Ca2CuO3 (Immm), -3% uniaxial strain along [100]
functional: DFT-PBEsol
density of states within about 0.2 eV of the Fermi level: 0.117 states/eV per atom
energy relative to the unstrained cell: 6.282 meV/atom
uniaxial stress, positive in tension: -5.618 GPa

Cu (Fm-3m), +2% uniaxial strain along [110]
functional: optB86b-vdW
density of states within about 0.2 eV of the Fermi level: 0.298 states/eV per atom
mean Fermi velocity: 11.04 10⁵ m/s
Drude plasma energy (mean over directions): 9.028 eV
resistivity times mean free path, ρλ (mean over directions): 6.694 10⁻¹⁶ Ω m²
energy relative to the unstrained cell: 1.990 meV/atom
uniaxial stress, positive in tension: 2.659 GPa
experiment: unstrained Cu (Fm-3m): plasma energy = 9.3 eV (bulk)